First-principles data

rhombohedral BNbSe (R$\bar{3}$m), isolated sheet, 1 layer by DFT-LDA → density of states within about 0.2 eV of the Fermi level 0.247 states/eV per atom
monoclinic Nb$_{3}$Ti$_{7}$ (010) (C2/m), 9.2 Å film by HSEsol → density of states within about 0.2 eV of the Fermi level 1.105 states/eV per atom
tetragonal BaLaNiO$_{6}$Ru (100) (I$\bar{4}$), 11.1 Å film by GGA-PBEsol (remark: doubtful: two programs disagree under PBEsol) → density of states within about 0.2 eV of the Fermi level 0.280 states/eV per atom, spin polarisation near the Fermi level 17.75 %
tetragonal AgNiSc$_{2}$ (P4/mmm) by BEEF-vdW → density of states within about 0.2 eV of the Fermi level 0.779 states/eV per atom, mean Fermi velocity 4.517 10⁵ m/s
orthorhombic Rh$_{3}$V$_{2}$ (010) (Immm), 3.6 Å film by HISS → density of states within about 0.2 eV of the Fermi level 0.466 states/eV per atom
tetragonal Ag$_{2}$Cu$_{3}$ (100) (P4/mmm), 6.9 Å film by HSE → density of states within about 0.2 eV of the Fermi level 0.215 states/eV per atom
tetragonal ordered Mg$_{0.5}$Zn$_{0.5}$Hf$_{0.5}$Zr$_{0.5}$ (110) (P4mm), 4.4 Å film by r²SCAN → density of states within about 0.2 eV of the Fermi level 1.161 states/eV per atom
rhombohedral Cu$_{2}$NiRh (11$\bar{2}$0) (R$\bar{3}$m), 7.7 Å film by MS-B86bl → density of states within about 0.2 eV of the Fermi level 0.876 states/eV per atom, spin polarisation near the Fermi level -38.77 %, largest spin moment on one atom 0.797 μB
NbPtAu (Cmcm), (010) surface, 14.9 Å film by mBEEF → density of states within about 0.2 eV of the Fermi level 0.620 states/eV per atom
tetragonal C$_{5}$Ta$_{4}$W (001) (I4/mmm), 11.0 Å film by r²SCAN → density of states within about 0.2 eV of the Fermi level 0.336 states/eV per atom
rhombohedral F$_{6}$KRh (11$\bar{2}$0) (R$\bar{3}$m), 7.5 Å film by TASK → density of states within about 0.2 eV of the Fermi level 0.854 states/eV per atom, spin polarisation near the Fermi level -100 %, largest spin moment on one atom 1.287 μB
tetragonal GeNiPt$_{5}$Si$_{2}$ (I$\bar{4}$m2) by r²SCAN → density of states within about 0.2 eV of the Fermi level 0.295 states/eV per atom
tetragonal Ga$_{2}$LaPdRh (100) (P4/nmm), 6.5 Å film by r²SCAN → density of states within about 0.2 eV of the Fermi level 0.666 states/eV per atom
tetragonal CuLa$_{4}$Zn (110) (P4/mmm), 10.5 Å film by HSE12 → density of states within about 0.2 eV of the Fermi level 0.759 states/eV per atom
Co$_{2}$Ni$_{2}$Pt, slab cut parallel to the (10$\bar{1}$1) plane, about 9 Å thick (on the ordered crystal's own axes), with Fe for the outermost Co by GGA-PBEsol → density of states within about 0.2 eV of the Fermi level 1.303 states/eV per atom, spin polarisation near the Fermi level -71.57 %, largest spin moment on one atom 2.979 μB
tetragonal Ga$_{4}$ScTi$_{2}$ (101) (I4/mmm), 8.3 Å film by r²SCAN → density of states within about 0.2 eV of the Fermi level 0.876 states/eV per atom